DFT results

| crystal | symmetry | system | theory | result |
|---|---|---|---|---|
| Zr4CoPt | I422 | - | MN12-L | theoretical band gap 0.0 eV |
| Ta2Ti2WRu3 | P4mm | 2 + 2 superlattice | r²SCAN | E_form -0.5 eV/atom |
| Ca2Eu2As2O | I4/mmm | 1 + 1 superlattice | SevenNet-0 (machine-learned potential) | arithmetic mean of the Voigt and Reuss shear moduli 22.73 GPa; aggregate Young's modulus Y (VRH) 59.53 GPa; single-crystal elastic constant C11 104.8 GPa; single-crystal elastic constant C12 33.76 GPa; single-crystal elastic constant C13 28.12 GPa; single-crystal elastic constant C33 83.09 GPa |
| BaSrCu6Si2 | P21/m | 2 + 2 superlattice | r²SCAN | crystallographic density Dx 6.025 g cm⁻³; mean nearest-neighbour distance 2.548 Å; unit-cell parameter a 4.865 Å; b-axis lattice constant 6.139 Å; unit-cell parameter c 12.22 Å; ∠(a, c) of the conventional cell 90.24 deg |